Q: What does PET-MAD-S 1.6 (machine-learned potential) give for ordered Mg0.5Zn0.5O (space group C2/m) (ε_biax = -1.5% in the (001) plane)?
A: The energy relative to the unstrained cell is 4.988 meV/atom and the mean in-plane stress, positive in tension is -5.718 GPa.

Task: estimate the r2SCAN result for Ruddlesden-Popper strontium orthostannate (space group I4/mmm) (at 3 GPa).
Answer: hole mass (harmonic mean over directions) 1.366 m_e

Task: estimate the r2SCAN result for SrCF (space group C2/m) (-4.5% biaxial strain in the (001) plane).
Answer: energy relative to the unstrained cell 26.11 meV/atom and mean in-plane stress, positive in tension -5.369 GPa

Task: estimate the HSE06 result for Ni2Pd2TiZr2As4 (space group Pm) (ε_biax = +3% in the (001) plane).
Answer: computed band gap 0.00 eV